DFT results

Compound  Symmetry  Method  Density of states within about 0.2 eV of the Fermi energy [states/eV per atom]  Mean magnitude of the group velocity on the Fermi surface [10⁵ m/s]  DOS spin polarization near E_F [%]  Voigt–Reuss–Hill shear modulus [GPa]  E_Hill [GPa]  c11 [GPa]
SnCoIrMn  F-43m  PBEsol  0.279  5.896  88.77  67.56  182.8  251.7